Calculated properties

Task: estimate the hybrid DFT (HSE06) result for a Ga vacancy with added 2 H near the interface of Al2O3 on GaN(0001) (0.8 Å into the GaN from interface 1, the Ga face, (0001), of GaN against Al2O3) (remark: one site in one model; a metastable level; a broken-symmetry spin state; this method missed its lab check).
Answer: defect transition level (+1/0) above EV of GaN 0.30 eV

Task: estimate the hybrid DFT (HSE06) result for an N vacancy near the interface of SiO2 on GaN(1-100) (1.7 Å into the GaN from interface 1, at a site bonded to 4 Ga) (remark: one site in one model; one charge is only metastable; the defect moves or rebonds away from this site; includes a wider rearrangement of the stack; this method missed its lab check).
Answer: defect transition level (+1/-1) above EV of GaN 3.47 eV, thermodynamic transition level (+1/-1), energy below the conduction band edge of GaN -0.26 eV, ε(+1/-1) − E_VBM, a-SiO2 4.36 eV and (+1/-1) charge transition level below the CBM of amorphous SiO2 3.11 eV

Task: estimate the TASK result for a near-interface V_Ga at HfO2/GaN(0001) (0.9 Å inside GaN from its Ga-polar (0001) interface with HfO2 (interface 1), bonded to 3 N and 1 O) (remark: one site in one model; the same calculation in HSE06 missed its lab check).
Answer: defect transition level (-2/-3) above EV of GaN 1.55 eV

Task: estimate the HISS result for V_N defect in the interface region of Al2SiO5 on GaN(0001) (GaN side of interface 1, the Ga-face (0001) of GaN facing Al2SiO5, 4.1 Å in, 4 Ga neighbours) (remark: one site in one model; a metastable level in HSE06; the same calculation in HSE06 missed its lab check).
Answer: defect transition level (+3/+2) above EV of GaN 0.85 eV and defect transition level (+2/+1) above EV of GaN 0.80 eV

Task: estimate the TASK result for a near-interface N dangling bond with mixed back bonds (two Si, one Ga) for Si3N4 on polar-oriented GaN (1.3 Å into amorphous Si3N4 from interface 1 (Ga face, (0001), of GaN)) (remark: one site in one model; one charge is only metastable; the glass itself may hold the carrier; the carrier is trapped on other atoms nearby; involves a charge at which the stack's own anions bond to each other; the same calculation in HSE06 missed its lab check).
Answer: defect transition level (+1/0) above EV of GaN 0.34 eV

Q: What does HISS give for O on N's site with added H near the interface of pseudomorphic Al0.25Ga0.75N on GaN(0001) (4.2 Å into the GaN from interface 1, the Ga face, (0001), of GaN against Al0.25Ga0.75N) (remark: one site in one model; a metastable level in HSE06; the passivant doesn't stay bonded at the defect; the same calculation in HSE06 missed its lab check)?
A: The defect transition level (+2/+1) above EV of GaN is 3.76 eV and the defect transition level (+1/0) above EV of GaN is 1.75 eV.

Task: estimate the HISS result for V_Al near the Al0.5Ga0.5N/GaN(0001) interface, with the Al0.5Ga0.5N pseudomorphic (Al0.5Ga0.5N side of interface 2, which is the N-polar (000-1) face of GaN, 6.0 Å in, 4 N nearest neighbours) (remark: one site in one model; the same calculation in HSE06 missed its lab check).
Answer: defect transition level (0/-1) above EV of GaN 1.47 eV, defect transition level (-1/-2) above EV of GaN 2.03 eV and defect transition level (-2/-3) above EV of GaN 2.37 eV